Calculated properties

CaZrTi2O7 [P-1] | HSE06 | magnetic moment: 0.00 μ_B/atom
Fe7Al3 [C2/m] | Meep, on r2SCAN | polarization extinction ratio (PER) of the wire grid at 248 nm: 23.5 dB | wire-grid polarizer transmittance at 248 nm: 44 %